Calculated properties

* low-density amorphous InGaZnO4 (4.75 g/cm³), H atom (neighbours Ga at 1.56 Å (which has 3 O); nearest O at 2.65 and 2.67 Å) at an O vacancy holding two H (charge 0; as two H on metals; the missing O was bonded to 1 Ga and 2 Zn; nearest metals Ga at 1.8 Å, Zn at 2.0 Å, Zn at 2.8 Å, In at 2.9 Å and Ga at 3.7 Å): LAK on r²SCAN geometries (remark: such values missed their lab check, which had only other elements; a learned potential made the glass) C_Q (e²qQ/h) of ²H 0.077 MHz, quadrupole asymmetry parameter η 0.02